With r²SCAN, we obtain for Ga on GaSb(110) an interface energy of 0.57 J/m².
With r2SCAN with HSE06 band edges, we obtain for InGaP2(001) covered by ScIn3 (remark: this method failed its lab check) an electron barrier of 0.64 eV and a hole barrier of 1.10 eV.